Simulation summary

1. Mg2GaPN4 [Pmn21]: HSE06 minimum vertical separation between the two lowest conduction bands near the CBM (HSE06, up to 5 eV) 1.41 eV
2. triclinic Sc$_{4}$Sn$_{3}$O$_{12}$ [P-1, triclinic], carriers: electrons: HSE06 minimum vertical separation between the two lowest conduction bands near the CBM (HSE06, up to 5 eV) 0.98 eV
3. cubic Hf$_{3}$GeO$_{8}$ [P-43m, cubic], carriers: electrons: HSE06 minimum vertical separation between the two lowest conduction bands near the CBM (HSE06, up to 5 eV) 0.00 eV
4. monoclinic Al$_{4}$Ge$_{3}$O$_{12}$ [C2/m, monoclinic]: HSE06 minimum vertical separation between the two lowest conduction bands near the CBM (HSE06, up to 5 eV) 2.04 eV
5. celestine (SrSO$_{4}$), carriers: electrons: HSE06 minimum vertical separation between the two lowest conduction bands near the CBM (HSE06, up to 5 eV) 0.98 eV
6. CaAlB3O7 [Cmme]: HSE06 minimum vertical separation between the two lowest conduction bands near the CBM (HSE06, up to 5 eV) 0.49 eV
7. monoclinic ScGaO$_{3}$ [C2/m, monoclinic]: HSE06 minimum vertical separation between the two lowest conduction bands near the CBM (HSE06, up to 5 eV) 0.69 eV
8. monoclinic BaMg$_{3}$Ga$_{2}$Ge$_{2}$O$_{10}$ClF [P2$_{1}$, monoclinic], carriers: electrons: HSE06 minimum vertical separation between the two lowest conduction bands near the CBM (HSE06, up to 5 eV) 1.36 eV